According to HSE06, oxygen interstitial defect in a-Ga-Zn-O, Ga/Zn = 2/1 (site whose charge-0 minimum is a peroxide ion, with neighbours Ga (1.96 Å), Zn (2.02 Å) for one O and Zn (1.98 Å), Ga (1.98 Å) for its partner O) (remark: a learned potential made the glass; not checked against measurements, and a related check on crystals missed; the RPA puts such levels lower in energy; one site in one model; includes a lasting rearrangement of the glass) has an E_c − ε(0/-2) of 1.67 eV.